Simulation summary

Si(100)-(2×1), with one H on each dimer atom, reaction Si-H* + SiH2Me2 → Si-SiHMe2* + H2 (ligand exchange on a hydrogen-ended surface), 1.18 nm² cell / r²SCAN+rVV10 / length of the new Si-Si bond in the product 2.35 Å